First-principles data

LaAl₄Cm₃O₁₂ (R32, No. 155) was studied in r2SCAN, where its sizes of spin moments (with spin-orbit coupling, Cm) equals 6.28 μB and its net spin moment (with spin-orbit coupling) equals 6.83 μB per formula unit. Within r²SCAN+U, KTl₂CrF₆ (Fm-3m, No. 225) is found to have a sizes of spin moments (with spin-orbit coupling, Cr) of 2.40 μB and a net spin moment (with spin-orbit coupling) of 3.00 μB per formula unit.